First-principles data

Crystal & Symmetry & Case & Theory & Remark & Result \\
\hline
a-In–Ga–Zn–O with cation ratio In:Ga:Zn = 3:1:1 & - & Zn atom (with a share of the trapped electrons; neighbours O at 1.95, 1.99 and 2.11 Å; nearest metal Ga at 2.34 Å; 3.88 Å from the defect) at interstitial H (charge -1; as a hydroxyl; nearest metals Zn at 2.3 Å, Zn at 2.4 Å, Ga at 2.5 Å, Ga at 2.6 Å and In at 2.6 Å) & r²SCAN ΔSCF & not checked against measurements; a learned potential made the glass; it may ionize in a larger cell; metals trap two of the electrons, and in HSE06 such forms are almost never as stable as charge +1; without the cell's charged background, about 0.2 eV higher per unit of positive charge & Zn 2p core-level shift (CLS) from the mean Zn binding energy in the pristine film -0.15 eV \\
a-In–Ga–Zn–O with cation ratio In:Ga:Zn = 1:1:4 & - & Zn atom (with a share of the trapped electrons; neighbours O at 1.96, 1.99 and 2.04 Å; nearest metal Zn at 2.48 Å; 2.11 Å from the defect) at an O vacancy holding one H (charge -1; as H on metal; the missing O was bonded to 1 In, 1 Ga and 2 Zn; nearest metals Zn at 1.6 Å, In at 1.6 Å, Zn at 2.1 Å, Zn at 2.4 Å and Ga at 2.9 Å) & HSE06 ΔSCF on r²SCAN geometries & not checked against measurements; a learned potential made the glass; it may ionize in a larger cell; metals trap two of the electrons, and in HSE06 such forms are almost never as stable as charge +1; without the cell's charged background, about 0.2 eV higher per unit of positive charge & Zn 2p core-level shift (CLS) from the mean Zn binding energy in the pristine film -0.06 eV \\
a-In–Ga–Zn–O with cation ratio In:Ga:Zn = 1:2:1 & - & Zn atom (neighbours O at 1.94, 1.96 and 2.24 Å; H at 1.59 Å; nearest metal Ga at 2.91 Å; 1.59 Å from the defect) at interstitial H (charge -1; as H on metal; nearest metals Zn at 1.6 Å, Ga at 1.8 Å, In at 3.1 Å, Ga at 3.2 Å and Ga at 3.2 Å) & LAK ΔSCF on r²SCAN geometries & not checked against measurements; a learned potential made the glass; usually not the lowest form at this charge; without the cell's charged background, about 0.2 eV higher per unit of positive charge & Zn 2p core-level shift (CLS) from the mean Zn binding energy in the pristine film 0.03 eV \\
amorphous In-Ga-Zn oxide (In:Ga:Zn = 2:1:2) & - & metal atom (of those within 4 Å) whose 1s level changes most at an O vacancy (charge +2) & r²SCAN ΔSCF & not checked against measurements; a learned potential made the glass; without the cell's charged background, about 0.2 eV higher per unit of positive charge; some sites include a lasting rearrangement of the glass & ΔE$_B$(Zn 2p) relative to the Zn average in the defect-free film (minimum of 5 Zn sites) -0.94 eV; Zn 2p core-level binding energy shift relative to the Zn average in the defect-free film (maximum over 5 sites where the atom is Zn) 0.49 eV \\
amorphous Ga-Zn oxide (Ga:Zn = 1:5) & - & metal atom (of those within 4 Å) whose 1s level changes most at an O vacancy (charge +2) & r²SCAN ΔSCF & not checked against measurements; a learned potential made the glass; without the cell's charged background, about 0.2 eV higher per unit of positive charge; some sites include a lasting rearrangement of the glass & average Zn 2p binding energy shift for 7 sites occupied by Zn, with respect to the Zn average in the defect-free film 0.81 eV; ΔE$_B$(Zn 2p) relative to the Zn average in the defect-free film (minimum of 7 Zn sites) -0.13 eV; Zn 2p core-level binding energy shift relative to the Zn average in the defect-free film (maximum over 7 sites where the atom is Zn) 1.27 eV \\
amorphous In-Zn-O with In:Zn = 1:3 & - & Zn atom (neighbours O at 1.95, 1.97 and 2.07 Å; H at 1.71 Å; nearest metal Zn at 2.94 Å; 1.71 Å from the defect) at an O vacancy holding two H (charge 0; as two H on metals; the missing O was bonded to 3 In and 1 Zn; nearest metals In at 2.1 Å, Zn at 2.1 Å, In at 2.2 Å, In at 2.6 Å and Zn at 2.9 Å) & HSE06 ΔSCF on r²SCAN geometries & not checked against measurements; a learned potential made the glass & Zn 2p core-level shift (CLS) from the mean Zn binding energy in the pristine film 0.12 eV \\
amorphous Ga-Zn oxide (Ga:Zn = 1:1) & - & Zn atom (neighbours O at 1.93, 2.00 and 2.03 Å; H at 1.60 Å; nearest metal Ga at 2.90 Å; 1.6 Å from the defect) at interstitial H (charge -1; as H on metal; nearest metals Zn at 1.6 Å, Zn at 1.9 Å, Ga at 2.2 Å, Ga at 3.0 Å and Ga at 3.1 Å) & r²SCAN ΔSCF & not checked against measurements; a learned potential made the glass; usually not the lowest form at this charge; without the cell's charged background, about 0.2 eV higher per unit of positive charge & Zn 2p core-level shift (CLS) from the mean Zn binding energy in the pristine film -0.02 eV \\
a-In–Ga–Zn–O with cation ratio In:Ga:Zn = 2:1:3 & - & Zn atom (neighbours O at 1.88, 1.91, 1.94 and 2.12 Å; nearest metal Ga at 2.88 Å; 2.39 Å from the defect) at interstitial H (charge +1; as a hydroxyl; nearest metals Zn at 2.4 Å, Zn at 2.4 Å, In at 2.7 Å, In at 2.8 Å and In at 2.8 Å) & LAK ΔSCF on r²SCAN geometries & not checked against measurements; a learned potential made the glass; without the cell's charged background, about 0.2 eV higher per unit of positive charge & Zn 2p core-level shift (CLS) from the mean Zn binding energy in the pristine film 0.07 eV \\
a-In–Ga–Zn–O with cation ratio In:Ga:Zn = 5:1:6 & - & Zn atom (neighbours O at 1.91, 1.98, 1.98 and 2.34 Å; nearest metal Zn at 3.05 Å), pristine, quenched model 2 & LAK ΔSCF on r²SCAN geometries & not checked against measurements; a learned potential made the glass & Zn 2p core-level shift (CLS) from the mean Zn binding energy in the pristine film 0.37 eV \\
amorphous InGaZnO$_4$ & - & Zn atom (neighbours O at 1.97, 2.05 and 2.18 Å; H at 1.72 and 1.77 Å; nearest metal Zn at 2.69 Å; 1.7 Å from the defect) at an O vacancy holding two H (charge 0; as two H on metals; the missing O was bonded to 1 Ga and 3 Zn; nearest metals Zn at 1.7 Å, Zn at 1.9 Å, Zn at 2.5 Å, Ga at 3.1 Å and In at 3.4 Å) & LAK ΔSCF on r²SCAN geometries & not checked against measurements; a learned potential made the glass & Zn 2p core-level shift (CLS) from the mean Zn binding energy in the pristine film 0.08 eV \\
a-In–Ga–Zn–O with cation ratio In:Ga:Zn = 1:3:2 & - & Zn atom (neighbours O at 2.00, 2.00, 2.04, 2.13 and 2.31 Å; nearest metal Ga at 2.92 Å), pristine, quenched model 1 & LAK ΔSCF on r²SCAN geometries & not checked against measurements; a learned potential made the glass & Zn 2p core-level shift (CLS) from the mean Zn binding energy in the pristine film 0.04 eV \\
a-In–Ga–Zn–O with cation ratio In:Ga:Zn = 1:1:2 & - & Zn atom (neighbours O at 1.93, 1.94, 1.94 and 2.33 Å; nearest metal Ga at 2.82 Å; 2.37 Å from the defect) at an O vacancy (charge +2; the missing O was bonded to 2 Ga and 1 Zn; nearest metals Ga at 2.1 Å, Zn at 2.4 Å, Zn at 3.1 Å, Ga at 3.2 Å and Zn at 3.5 Å) & LAK ΔSCF on r²SCAN geometries & not checked against measurements; a learned potential made the glass; without the cell's charged background, about 0.2 eV higher per unit of positive charge & Zn 2p core-level shift (CLS) from the mean Zn binding energy in the pristine film 0.50 eV \\
amorphous In-Zn-O with In:Zn = 5:1 & - & random atom, defect-free & HSE06 ΔSCF on r²SCAN geometries & not checked against measurements; a learned potential made the glass & Zn 2p core-level shift (CLS) from the mean Zn 2p BE of the defect-free film, minimum across 4 sites -0.32 eV; Zn 2p core-level binding energy shift relative to the Zn average in the defect-free film (maximum over 4 sites) 0.20 eV; Zn 2p ΔBE spread (1σ over 4 sites) 0.24 eV \\
a-In–Ga–Zn–O with cation ratio In:Ga:Zn = 4:2:3 & - & Zn atom (with a share of the trapped electrons; neighbours O at 1.93, 2.00 and 2.08 Å; nearest metal In at 2.52 Å; 1.8 Å from the defect) at an O vacancy holding one H (charge -1; as H on metal; the missing O was bonded to 1 In, 1 Ga and 1 Zn; nearest metals Zn at 1.8 Å, In at 1.8 Å, In at 2.8 Å, In at 2.9 Å and Ga at 3.1 Å) & LAK ΔSCF on r²SCAN geometries & not checked against measurements; a learned potential made the glass; metals trap two of the electrons, and in HSE06 such forms are almost never as stable as charge +1; without the cell's charged background, about 0.2 eV higher per unit of positive charge & Zn 2p core-level shift (CLS) from the mean Zn binding energy in the pristine film -0.18 eV \\
a-In–Ga–Zn–O with cation ratio In:Ga:Zn = 3:1:2 & - & Zn atom (neighbours O at 1.94, 2.04, 2.16 and 2.21 Å; H at 1.66 Å; nearest metal Zn at 2.90 Å; 1.66 Å from the defect) at interstitial H (charge -1; as H on metal; nearest metals Zn at 1.7 Å, In at 2.0 Å, Ga at 2.9 Å, Zn at 2.9 Å and Zn at 3.2 Å) & HSE06 ΔSCF on r²SCAN geometries & not checked against measurements; a learned potential made the glass; usually not the lowest form at this charge; without the cell's charged background, about 0.2 eV higher per unit of positive charge & Zn 2p core-level shift (CLS) from the mean Zn binding energy in the pristine film 0.21 eV \\
a-In–Ga–Zn–O with cation ratio In:Ga:Zn = 5:1:3 & - & Zn atom (neighbours O at 1.92, 1.95 and 1.99 Å; H at 1.71 Å; nearest metal In at 3.21 Å; 1.71 Å from the defect) at interstitial H (charge -1; as H on metal; nearest metals Zn at 1.7 Å, In at 1.9 Å, In at 2.9 Å, Zn at 3.1 Å and In at 3.5 Å) & r²SCAN ΔSCF & not checked against measurements; a learned potential made the glass; usually not the lowest form at this charge; includes a lasting rearrangement of the glass; without the cell's charged background, about 0.2 eV higher per unit of positive charge & Zn 2p core-level shift (CLS) from the mean Zn binding energy in the pristine film -0.10 eV \\
a-HfO$_2$ on a-InGaZnO$_4$ & - & Zn atom (bonded to 4 O at 1.93 to 2.19 Å; 0.1 Å into the amorphous HfO2 from the interface) in a stack & r²SCAN ΔSCF on HSE06 geometries & atoms' shifts narrowly missed their lab check; one small model of the interface; the band offset between the layers probably has the wrong sign & Zn 2p core-electron binding energy shift (ΔCEBE), with the a-InGaZnO$_4$ interior average set to zero -0.65 eV \\
α-Al$_2$O$_3$ & R-3c, no. 167 & (Zn$_{\mathrm{Al}}$ + Vac$_{\mathrm{O}}$) complex, charge -1, atom: Zn with 4 O at 2.03 to 2.35 Å and 2 Al at 2.58 to 2.61 Å, part of the defect & PBEsol ΔSCF on r²SCAN geometries & such values missed their lab check, which had only other elements & Zn 2p XPS chemical shift vs. Zn on the Al site (q = -1) 0.29 eV \\
amorphous In-Zn-O with In:Zn = 1:1 & - & Zn atom (neighbours O at 1.85, 1.87 and 1.97 Å; nearest metal Zn at 2.98 Å; 2.33 Å from the defect) at an O vacancy (charge +2; the missing O was bonded to 2 In and 2 Zn; nearest metals Zn at 2.3 Å, In at 2.5 Å, In at 2.7 Å, Zn at 3.1 Å and Zn at 3.2 Å) & LAK ΔSCF on r²SCAN geometries & not checked against measurements; a learned potential made the glass; without the cell's charged background, about 0.2 eV higher per unit of positive charge & Zn 2p core-level shift (CLS) from the mean Zn binding energy in the pristine film 0.87 eV \\
amorphous In-Zn-O with In:Zn = 1:5 & - & Zn atom (neighbours O at 1.90, 2.01, 2.02 and 2.11 Å; nearest metal Zn at 2.79 Å), pristine, quenched model 1 & HSE06 ΔSCF on r²SCAN geometries & not checked against measurements; a learned potential made the glass & Zn 2p core-level shift (CLS) from the mean Zn binding energy in the pristine film 0.27 eV \\
wurtzite ZnO & - & (F$_{\mathrm{O}}$ + Vac$_{\mathrm{O}}$) complex, charge +1, atom: Zn with 2 O at 1.97 Å, 1 F at 2.32 Å and 1 Zn at 2.69 Å, 1.6 Å from the defect & PBEsol ΔSCF on r²SCAN geometries & such values missed their lab check, which had only other elements & ΔE$_B$(Zn 2p) relative to the perfect crystal 1.21 eV \\
a-In–Ga–Zn–O with cation ratio In:Ga:Zn = 2:1:1 & - & Zn atom (neighbours O at 2.01, 2.09, 2.11, 2.16, 2.19 and 2.22 Å; nearest metal In at 2.99 Å), pristine, quenched model 2 & LAK ΔSCF on r²SCAN geometries & not checked against measurements; a learned potential made the glass & Zn 2p core-level shift (CLS) from the mean Zn binding energy in the pristine film -0.27 eV \\
a-In–Ga–Zn–O with cation ratio In:Ga:Zn = 1:3:6 & - & Zn atom (neighbours O at 1.90, 1.93, 2.10 and 2.19 Å; nearest metal Zn at 2.66 Å; 3.9 Å from the defect) at interstitial H (charge +1; as a hydroxyl; nearest metals Zn at 2.5 Å, In at 2.5 Å, Zn at 2.8 Å, In at 2.8 Å and Zn at 2.8 Å) & LAK ΔSCF on r²SCAN geometries & not checked against measurements; a learned potential made the glass; without the cell's charged background, about 0.2 eV higher per unit of positive charge & Zn 2p core-level shift (CLS) from the mean Zn binding energy in the pristine film 0.62 eV \\
diamond cubic Si & Fd-3m & Al on Si's site next to Zn on Si's site, charge -1, atom: Zn with 3 Si at 2.32 to 2.33 Å and 1 Al at 2.75 Å, part of the defect & PBEsol ΔSCF on r²SCAN geometries & such values missed their lab check, which had only other elements; one k-point can split like atoms by about 0.3 eV; less sure, as charge may have moved towards the hole & Zn 2p XPS chemical shift vs. Zn on the Si site (q = -2) 0.86 eV \\